HSE gives B on C's site next to P on Si's site in 4H-SiC (space group P63mc) (4H polytype, charge +1, spin 1/2, on the quasi-cubic site of C and the quasi-cubic site of Si, about C1 symmetry, nucleus: B with 1 P at 1.87 Å and 3 Si at 1.95 to 2.02 Å, part of the defect and with the most spin) (remark: in a test radical the isotropic part was over 25% off the all-electron value) an isotropic hyperfine parameter a for ¹¹B of 11.0 MHz and an axial part b of the boron-11 hyperfine tensor (where A∥ = a + 2b) of 22.1 MHz.